## low-density a-InGaZnO<sub>4</sub> model with ρ = 5.53 g·cm⁻³, In atom (bonded to 6 O; 2.85 Å from the defect) at interstitial H (charge -1; as a hydroxyl; nearest metals Ga at 2.4 Å, Ga at 2.5 Å, Zn at 2.5 Å, Zn at 2.7 Å and In at 2.9 Å)
LAK on r²SCAN geometries results
remark: such values missed their lab check, which had only other elements; a learned potential made the glass; metals trap two of the electrons, and in HSE06 such forms are almost never as stable as charge +1; includes a lasting rearrangement of the glass
¹¹⁵In C_Q: -159 MHz